## bare W(110), reaction SiMe3(NHSiMe3) → hmds* + H* (by N-H scission; SiMe3(NHSiMe3) = hexamethyldisilazane), 1.13 nm² cell, gas at 10 Pa
transition-state theory on r²SCAN+rVV10 results
remark: this method missed its lab check on sticking probabilities; with estimated vibrations
log10 of the prefactor of the reaction from the adsorbed state in s⁻¹ at 250 °C: 12.4
log10[k(250 °C)/s⁻¹] for the adsorbed precursor state reacting: 6.8

## clean (111) surface of platinum, reaction SiMe2(NMe2)2 → SiMe2(NMe2)* + NMe2* (SiMe2(NMe2)2 = bis(dimethylamino)dimethylsilane), 1.07 nm² cell, gas at 10 Pa
transition-state theory on r²SCAN+rVV10 results
remark: this method missed its lab check on sticking probabilities; its electronic state is in doubt; with estimated vibrations
log10 of the prefactor of the reaction from the adsorbed state in s⁻¹ at 250 °C: 12.4
log10[k(250 °C)/s⁻¹] for the adsorbed precursor state reacting: 3.2

## bare TiN(100) slab, reaction [C5H7O2]* + Mo(NMe2)4 → NMe2* + [C5H7O2]Mo(NMe2)3* (Mo(NMe2)4 = tetrakis(dimethylamido)molybdenum) at a full inhibitor layer of acetylacetone (enol) (bound by Hacac → C5H7O2* + ½ H2; 3.4 per nm²), 1.78 nm² cell, gas at 10 Pa
transition-state theory on r²SCAN+rVV10 results
remark: not checked against measurements; a structure isn't fully relaxed; from a constrained structure, not a true saddle; its electronic state is in doubt; with estimated vibrations
log10 of the prefactor of the reaction from the adsorbed state in s⁻¹ at 250 °C: 8.0
log10[k(250 °C)/s⁻¹] for the adsorbed precursor state reacting: -30.2

## amorphous SiO2 with a methylated surface, used as a model of SiOCH, having 2.8 Si-CH3 and 1.4 OH per square nanometer, reaction [C4H12NSi]* + Ru(C6H6)(chd) → [C4H12NSi]Ru(C6H6)* + chd (Ru(C6H6)(chd) = (benzene)(1,3-cyclohexadiene)ruthenium) at a full inhibitor layer of bis(dimethylamino)dimethylsilane (bound by SiMe2(NMe2)2 + H* → SiC4H12N* + C2H7N; 0.7 per nm²), 1.45 nm² cell, gas at 10 Pa
transition-state theory on r²SCAN+rVV10 results
remark: not checked against measurements; from a constrained structure, not a true saddle; one patch of a glass that a learned potential made; the products lie above the transition state; the slab may have a lower form; with estimated vibrations
log10 of the prefactor of the reaction from the adsorbed state in s⁻¹ at 250 °C: 11.5
log10[k(250 °C)/s⁻¹] for the adsorbed precursor state reacting: -11.4

## amorphous HfO2 with 6.7 OH per nm², reaction [CHO2]* + HfCl4 → Cl* + [CHO2]HfCl3* at a full inhibitor layer of HCOOH (bound by HCOOH + OH* → CHO2* + H2O; 6.7 per nm²), 1.19 nm² cell, gas at 10 Pa
transition-state theory on r²SCAN+rVV10 results
remark: not checked against measurements; from a constrained structure, not a true saddle; one patch of a glass that a learned potential made; the constraint may raise the top; the top lies beyond the product, and no barrier on the way was located; with estimated vibrations
log10 of the prefactor of the reaction from the adsorbed state in s⁻¹ at 250 °C: 13.1

## clean (0001) surface of cobalt, reaction [C2H5O]* + Ru(EtCp)2 → EtCp* + [C2H5O]Ru(EtCp) (Ru(EtCp)2 = bis(ethylcyclopentadienyl)ruthenium) at a full inhibitor layer of ethanol (bound by EtOH → C2H5O* + ½ H2; 5.4 per nm²), 1.47 nm² cell, gas at 10 Pa
transition-state theory on r²SCAN+rVV10 results
remark: not checked against measurements; a higher saddle may lie on the way; an inhibitor lifts off the surface, over an unknown barrier; an unconfirmed saddle; with estimated vibrations
log10 of the prefactor of the reaction from the adsorbed state in s⁻¹ at 250 °C: 13.1
log10[k(250 °C)/s⁻¹] for the adsorbed precursor state reacting: -19.6

## wurtzite CoO(0001) with 5.7 bridging OH per nm² (a model of cobalt's native oxide), reaction Ru(EtCp)2 → Ru(EtCp)* + EtCp* (Ru(EtCp)2 = bis(ethylcyclopentadienyl)ruthenium), 1.40 nm² cell, gas at 10 Pa
transition-state theory on r²SCAN+rVV10 results
remark: this method missed its lab check on sticking probabilities; a lower path may exist; the saddle covers only part of the step; with estimated vibrations
log10 of the prefactor of the reaction from the adsorbed state in s⁻¹ at 250 °C: 12.9
log10[k(250 °C)/s⁻¹] for the adsorbed precursor state reacting: -9.2

## clean C54-TiSi2(001), reaction [C5H4N]* + Ru(tmm)(CO)3 → [C5H4N]Ru(tmm)(CO)2* + CO (Ru(tmm)(CO)3 = tricarbonyl(trimethylenemethane)ruthenium) at a full inhibitor layer of pyridine (bound by pyridine → C5H4N* + H*; 3.8 per nm²), less one molecule per cell,, 1.57 nm² cell, gas at 10 Pa
transition-state theory on r²SCAN+rVV10 results
remark: not checked against measurements; a structure isn't fully relaxed; an upper limit; from a constrained structure, not a true saddle; the slab has a lower form; the true top may be higher; with estimated vibrations
log10 of the prefactor of the reaction from the adsorbed state in s⁻¹ at 250 °C: 11.4
log10[k(250 °C)/s⁻¹] for the adsorbed precursor state reacting: -13.3

## a-TiO2 (4.1 OH/nm²), reaction O-[C5H13O2Si]* + MoO2Cl2 → O-MoOCl2(O[C5H13O2Si])* at a full inhibitor layer of trimethoxy(propyl)silane (bound by Si(nPr)(OMe)3 + H* → SiC5H13O2* + CH4O; 2.0 per nm²), less one molecule per cell,, 1.46 nm² cell, gas at 10 Pa
transition-state theory on r²SCAN+rVV10 results
remark: not checked against measurements; from a constrained structure, not a true saddle; one patch of a glass that a learned potential made; with estimated vibrations
log10 of the prefactor of the reaction from the adsorbed state in s⁻¹ at 400 °C: 13.2
log10[k(400 °C)/s⁻¹] for the adsorbed precursor state reacting: 5.0

## clean (110) surface of molybdenum, reaction [C5H13O2Si]* + Mo(PhEt)2 → [C5H13O2Si]Mo(PhEt)* + PhEt (Mo(PhEt)2 = bis(ethylbenzene)molybdenum) at a full inhibitor layer of trimethoxy(propyl)silane (bound by Si(nPr)(OMe)3 → SiC5H13O2* + CH2O* + ½ H2; 2.0 per nm²), 1.54 nm² cell, gas at 10 Pa
transition-state theory on r²SCAN+rVV10 results
remark: not checked against measurements; from a constrained structure, not a true saddle; with estimated vibrations
log10 of the prefactor of the reaction from the adsorbed state in s⁻¹ at 250 °C: 12.5
log10[k(250 °C)/s⁻¹] for the adsorbed precursor state reacting: -2.5

## clean (0001) surface of ruthenium, reaction Hf(NEtMe)4 → C12H31HfN4* + H* (by C-H scission; Hf(NEtMe)4 = tetrakis(ethylmethylamido)hafnium) at a full inhibitor layer of acetylacetone (enol) (bound by Hacac → C5H7O2* + ½ H2; 2.5 per nm²), 1.57 nm² cell, gas at 10 Pa
transition-state theory on r²SCAN+rVV10 results
remark: not checked against measurements; an unconfirmed saddle; the inhibitors move aside, over an unknown barrier; with estimated vibrations
log10 of the prefactor of the reaction from the adsorbed state in s⁻¹ at 250 °C: 9.7
log10[k(250 °C)/s⁻¹] for the adsorbed precursor state reacting: -4.8

## a-Si3N4 surface bearing 4.3 NH2 groups and 4.3 NH groups per nm², reaction N-H* + Ru(tmm)(CO)3 → N-Ru(CO)3(tmm·H)* (Ru(tmm)(CO)3 = tricarbonyl(trimethylenemethane)ruthenium) at a full inhibitor layer of methanesulfonic acid (bound by MeSO3H + NH2* → CH3SO3* + NH3; 3.4 per nm²), 1.16 nm² cell, gas at 10 Pa
transition-state theory on r²SCAN+rVV10 results
remark: not checked against measurements; a higher saddle may lie on the way; from a constrained structure, not a true saddle; its edge-sharing tetrahedra may be unusually reactive; one patch of a glass that a learned potential made; the slab has a lower form; the true top may be higher; with estimated vibrations
log10 of the prefactor of the reaction from the adsorbed state in s⁻¹ at 250 °C: 13.2
log10[k(250 °C)/s⁻¹] for the adsorbed precursor state reacting: -13.8

## amorphous Al2O3 with 7.2 OH per nm², carrying the product of MoCl5 → MoCl4* + Cl* (with one of the surface's O pulled off it and onto the Mo in the product's settled form, so that the unit has no bond to the surface), reaction MoOCl4* + H2 → MoHCl4(OH)*, 1.11 nm² cell, gas at 10 Pa
transition-state theory on r²SCAN+rVV10 results
remark: not checked against measurements; one patch of a glass that a learned potential made; the precursor's own reaction is doubtful; the slab has a lower form; with estimated vibrations
log10 of the prefactor of the reaction from the adsorbed state in s⁻¹ at 250 °C: 9.6
log10[k(250 °C)/s⁻¹] for the adsorbed precursor state reacting: -8.0

## amorphous WO3 with 4.1 OH per nm² (a model of tungsten's native oxide), carrying the product of O-H* + MoO2Cl2 → O-MoO2Cl* + HCl, reaction MoO2Cl* + H2 → (MoO2Cl·H2)* (with its H-H bond parted), 1.46 nm² cell, gas at 10 Pa
transition-state theory on r²SCAN+rVV10 results
remark: not checked against measurements; a spin crossing wasn't calculated; one patch of a glass that a learned potential made; the path was followed in a higher electronic state; the precursor's own reaction is doubtful; with estimated vibrations
log10 of the prefactor of the reaction from the adsorbed state in s⁻¹ at 250 °C: 9.4
log10[k(250 °C)/s⁻¹] for the adsorbed precursor state reacting: -6.8

## clean (111) surface of copper, reaction HfCpCl3 → HfCl3* + C5H5* (HfCpCl3 = trichloro(cyclopentadienyl)hafnium) at a full inhibitor layer of aniline (bound by aniline → C6H6N* + ½ H2; 5.4 per nm²), 1.48 nm² cell, gas at 10 Pa
transition-state theory on r²SCAN+rVV10 results
remark: not checked against measurements; a surface atom is drawn up, over an unknown barrier; from a constrained structure, not a true saddle; with estimated vibrations
log10 of the prefactor of the reaction from the adsorbed state in s⁻¹ at 250 °C: 12.7
log10[k(250 °C)/s⁻¹] for the adsorbed precursor state reacting: -21.0

## a-Ta2O5 (4.7 OH/nm²), reaction HfCp2Cl2 → Hf(C5H5)2Cl* + Cl* (HfCp2Cl2 = dichlorobis(cyclopentadienyl)hafnium), 1.27 nm² cell, gas at 10 Pa
transition-state theory on r²SCAN+rVV10 results
remark: this method missed its lab check on sticking probabilities; one patch of a glass that a learned potential made; the slab has a lower form
log10 of the prefactor of the reaction from the adsorbed state in s⁻¹ at 250 °C: 11.8
log10[k(250 °C)/s⁻¹] for the adsorbed precursor state reacting: 7.0